Simulation summary

the orthorhombic Co5Fe (010) surface in Cmmm, no. 65 (d_slab = 15.8 Å) was studied in r2SCAN meta-GGA, where its surface formation energy equals 2.56 J/m².
Within TASK, a sheet of monoclinic digallium triselenide in C2/m, no. 12 (2 monolayers) is found to have a CBM depth below vacuum of 3.29 eV.
A neutral zinc vacancy (VZn) (site 1 of 3) in rhombohedral HgTe6Zn5 in R3, no. 146 (24-atom supercell, referenced to the pure elements) was studied in DFT-LDA (remark: doubtful: it includes the strain energy of another functional's geometry), where its defect formation enthalpy ΔHf equals 2.37 eV.
Within TM, tin substituting for gallium (Sn_Ga) in hexagonal C2GaNiV4 in P-6m2, no. 187 (substituted fraction x = 1/4) (remark: doubtful: it includes the strain energy of another functional's geometry) is found to have a substitutional energy of 0.61 eV.
monoclinic AgF4NaO4V2 in P2/c, no. 13 was studied in HSE06 hybrid DFT, where its cell length a equals 10.43 angstrom, its b equals 5.974 angstrom and its lattice constant c equals 4.943 angstrom.
Within CHGNet 0.3.0 (machine-learned potential), the orthorhombic Lu2Pt (010) surface in Pnma, no. 62 (d_slab = 6.9 Å) is found to have a surface formation energy of 0.73 J/m².
Within DFT (PBEsol), silicon substituting for iridium (SiIr) in D019 Ir3Mo (substituted fraction x = 1/18) is found to have a substitutional energy of 0.40 eV.
Within DFT-LDA, trigonal CeCu2LiP2 in P-3m1, no. 164 is found to have an electronic DOS in a window of about ±0.2 eV centered on the Fermi energy of 1.385 states/eV per atom, a spin polarization near EF of 77.53 % and a largest local spin magnetic moment μ_spin of 0.630 μ_B.
Within HSE12, the (010) surface of Y2IrSi in Amm2 (4.1 Å film) is found to have an electronic DOS in a window of about ±0.2 eV centered on the Fermi energy of 0.722 states/eV per atom.
Within DD-RSH-CAM, a neutral arsenic-on-phosphorus antisite defect (AsP) (next to 4 Al) in orthorhombic Al3As3In2P2 in Imm2, no. 44 (30-atom supercell) is found to have a calculated widest band gap in the vicinity of the Fermi level of 1.822 eV and a calculated electronic gap between occupied and empty levels of 1.822 eV.
The (0001) surface of RhCu2 in P-3m1 (18.8 Å film) was studied in BLYP, where its work function Φ equals 4.68 eV.
Within r2SCAN+rVV10, the orthorhombic Al2CuMgPd2Y3 (010) surface in Amm2, no. 38 (d_slab = 18.5 Å) is found to have a calculated bandgap energy of 0.00 eV.
Within DFT-LDA, cubic CuHfIrSc in F-43m, no. 216 is found to have an electronic DOS in a window of about ±0.4 eV centered on the Fermi energy of 0.679 states/eV per atom.
Within r2SCAN-L, yttrium substituting for tellurium (YTe) in β-tellurium trioxide (substituted fraction x = 1/8) (remark: doubtful: it includes the strain energy of another functional's geometry) is found to have a substitutional energy of -1.81 eV.
Within r2SCAN+rVV10, Si substituting for As (site 1 of 2) in Al8P3As2Sb3 in Cm (1 in 4) is found to have a substitutional energy of 2.01 eV.
ZrSnPtSeS5 in Cm was studied in MS1 (remark: doubtful: it includes the strain energy of another functional's geometry), where its formation energy from the elements equals -0.76 eV atom⁻¹.
trigonal HfN3Y2 in P-3m1, no. 164 was studied in vdW-DF-cx, where its electronic DOS in a window of about ±0.4 eV centered on the Fermi energy equals 0.186 states/eV per atom.
Within mBEEF, a (0001) film of Nb4W3 (about 13 Å thick ({111} on the underlying cubic axes)) is found to have a work function Φ of 4.18 eV.
A neutral iodine-on-tellurium antisite defect (ITe) (next to 1 Cr and 2 Te) in monoclinic CrITe2 in C2/m, no. 12 (24-atom supercell, referenced to the pure elements) was studied in HSE06+D3(BJ) (remark: doubtful: it includes the strain energy of another functional's geometry), where its defect formation enthalpy ΔHf equals 0.47 eV.
Within r2SCAN meta-GGA, trigonal GeMn9Si2 in P-3m1, no. 164 is found to have a formation energy from the elements of -0.13 eV atom⁻¹.
Within DFT (PBEsol), arsenic substituting for germanium (AsGe) (site 2 of 3) in trigonal Ge4Ir in P3121, no. 152 (substituted fraction x = 1/24) is found to have an electronic DOS in a window of about ±0.4 eV centered on the Fermi energy of 0.230 states/eV per atom.
the monoclinic barium indate (001) surface in C2/m, no. 12 (d_slab = 11.9 Å) was studied in MACE-MPA-0+D3(BJ) (machine-learned potential), where its surface formation energy equals 1.16 J/m².
the tetragonal Fe4NbPt5 (110) surface in P4/mmm, no. 123 (d_slab = 7.7 Å) was studied in r2SCAN meta-GGA, where its average distance from each atom to its closest neighbor equals 2.647 angstrom, its distance between the top and bottom atomic planes of the slab equals 6.143 angstrom and its shortest interatomic distance d_min equals 2.608 angstrom.
hexagonal FeNiPd in P-6m2, no. 187 was studied in r2SCAN meta-GGA, where its cell volume per atom equals 12.7 Å^3/atom.
Within DFT (PBEsol), the (010) surface of InBiS2 in C2/m (5.6 Å film) is found to have a surface formation energy of 0.37 J/m².
the tetragonal Hf2Si2W (100) surface in P4/mbm, no. 127 (d_slab = 16.5 Å) was studied in HSE06 hybrid DFT (remark: doubtful: it includes the strain energy of another functional's geometry), where its surface formation energy equals 2.85 J/m².
orthorhombic Cu2Se3Si in Cmc21, no. 36 was studied in PET-OMAD-S (machine-learned potential), where its bulk elastic modulus equals 71 GPa.
Within N12, a neutral Mg vacancy in MgZn4 in C2/m (30-atom cell, Zn-rich) (remark: doubtful: it includes the strain energy of another functional's geometry) is found to have a defect formation enthalpy ΔHf of 0.90 eV.
The (11-20) surface of Co2Ni7 in P-31m (8.5 Å film) was studied in DFT-LDA (remark: doubtful: it includes the strain energy of another functional's geometry), where its surface formation energy equals 3.24 J/m².
Within v2-sregTM, a neutral C interstitial in Au10Zn2Bi in P-1 (26-atom cell) is found to have an electronic DOS in a window of about ±0.4 eV centered on the Fermi energy of 0.310 states/eV per atom.
the tetragonal Cu3Rh (100) surface in I4/mmm, no. 139 (d_slab = 7.3 Å) was studied in HSE06 hybrid DFT (remark: doubtful), where its work function Φ equals 4.54 eV.
Within HISS, tetragonal CuPt3Sc2Si4 in P-4m2, no. 115 is found to have an electronic DOS in a window of about ±0.4 eV centered on the Fermi energy of 0.344 states/eV per atom.